Simulation summary

Compound  Symmetry  System  Theory  Result
Ti2VNi  P4/mmm  -  r2SCAN+rVV10  formation energy from the elements -0.19 eV atom⁻¹
NaLu2NbO6  R3  -  DFT-HSE06  c33 157.6 GPa; c44 54.41 GPa; Hill-averaged Poisson ratio 0.270; longitudinal wave speed cL in a polycrystal 5.174 km s⁻¹; transverse elastic wave velocity in the polycrystal 2.905 km s⁻¹; θD from elastic constants 406.8 K
VAlC2  P3m1  -  DFT-r2SCAN  V/N 10.9 Å^3/atom
Sc3Cu2Zn  P4/mmm  +1% uniaxial strain along [110]  DFT-r2SCAN  theoretical Eg 0.00 eV
Ti3Pt2Ga  P4/mmm  -  HSEsol  DOS within ~0.2 eV of EF 0.710 states/eV per atom; GH 82.79 GPa; E_Hill 217.4 GPa; c11 275.2 GPa; c12 175.5 GPa; c13 133.7 GPa
LaMgGa2Al  I-4m2  -  PET-OMat-S (machine-learned potential)  formation energy from the elements -0.49 eV atom⁻¹
Li2SnGeAs2  P1  -  MACE-MPA-0 (machine-learned potential)  bulk modulus B 28 GPa
TiPtCuAl  F-43m  -  DFT-PBEsol  DOS within ~0.2 eV of EF 0.403 states/eV per atom; Fermi velocity averaged over the Fermi surface 2.636 10⁵ m/s; GH 44.20 GPa; E_Hill 122.5 GPa; c11 194.9 GPa; c12 171.9 GPa